DFT results

| formula | case | method | remark | Hf 4f7/2 XPS binding energy referred to the vacuum level of the surface before adsorption and calibrated to a single measured peak [eV] |
|---|---|---|---|---|
| hydroxylated m-HfO2(-111) slab with 2.3 singly coordinated and 2.3 bridge-bonded OH groups per nm² of surface | surface Hf atom (bonded to 6 O, and to Cl of the adsorbate; 1.9 Å below the adsorbate-free surface's top heavy atom; one of 2 alike) beside intact adsorbed BCl3, coverage 0.76 × 10¹⁴ cm⁻² | HSE06 ΔSCF on r²SCAN+rVV10 geometries | its lab check passed, but had no case like this; its calibration, in a metal, may not carry over; a bond of the surface opens; less sure for a transition metal in a compound | 21.40 |